Computed values

Q: What does r2SCAN+rVV10 give for a free-standing (111) film of 5 cation layers cut from polar orthorhombic (Pca21) ZrO2 (polar axis c, with 1 × (O replaced by 2 F) on each face per 46 Å² cell) (remark: not checked against measurements; it may have no barrier to the lower form; only metastable)?
A: The mean bond length of F bound to 1 cation (at the polarization's positive face) is 1.92 Å, the mean Bader charge of F bound to 1 cation (at the polarization's positive face) is -0.70 e, the average M–F_2c bond length on the positive polar face is 2.18 Å, the mean Bader partial charge on fluorine atoms bridging 2 cations at the face toward which the polarization points is -0.78 e, the average M–O_3c bond length on the positive polar face is 2.15 Å and the mean Bader partial charge on oxygen atoms bridging 3 cations at the face toward which the polarization points is -1.32 e.

Task: estimate the r2SCAN+rVV10 result for a free-standing (111) slab of polar orthorhombic (Pca21) Hf₀.₅Zr₀.₅O₂ with 3 cation layers (polar axis c, Hf and Zr in alternate planes, with 4 × (O replaced by 2 F) on each face per 45 Å² cell) (remark: not checked against measurements; it may have no barrier to the lower form; only metastable).
Answer: mean bond length of F bound to 1 cation (at the polarization's negative face) 1.90 Å, mean Bader charge of F bound to 1 cation (at the polarization's negative face) -0.67 e, mean M–(μ_2-F) bond distance on the face with negative bound charge 2.10 Å, average Bader charge of F bonded to 2 cations at the negative polar face -0.72 e, mean M–(μ_3-F) bond distance on the face with negative bound charge 2.23 Å and average Bader charge of F bonded to 3 cations at the negative polar face -0.78 e

Q: What does r2SCAN+rVV10 give for a free-standing (110) film of 8 cation layers cut from monoclinic (P21/c) HfO2 (with 1 HF taken up on each face per 38 Å² cell) (remark: not checked against measurements)?
A: The average bond length of surface F bonded to 1 cation is 1.93 Å, the mean q_Bader of surface F bound to 1 cation is -0.72 e, the mean d(M–O_3c) at the surface is 2.09 Å, the average q_Bader of surface O bound to 3 cations is -1.29 e, the average M–OH bond length for surface OH coordinated to 2 cations is 2.15 Å and the avg. OH Bader charge (at the surface, bound to 2 cations) is -0.68 e.

Task: estimate the r2SCAN+rVV10 result for a free-standing TiO₂(101) thin film (rutile, P42/mnm, 6 cation layers) (2×1 cell, with 1 × (O replaced by 2 F) on each face per 50 Å² cell) (remark: not checked against measurements).
Answer: average bond length of surface F bonded to 1 cation 1.77 Å, mean q_Bader of surface F bound to 1 cation -0.61 e, mean d(M–F_2c) at the surface 2.02 Å, average q_Bader of surface F bound to 2 cations -0.74 e, mean d(M–O_2c) at the surface 1.82 Å and average q_Bader of surface O bound to 2 cations -1.07 e